Simulation summary

Crystal	Space group	Case	Theory	Remark	Substitutional energy [eV]
ordered In<sub>0.6</sub>Ga<sub>0.4</sub>As<sub>0.4</sub>Sb<sub>0.6</sub>	R3m	substitutional N impurity at the As site (next to 4 In), on 1 of 8 sublattice sites	DFT (LDA)	doubtful: it includes the strain energy of another functional's geometry	1.25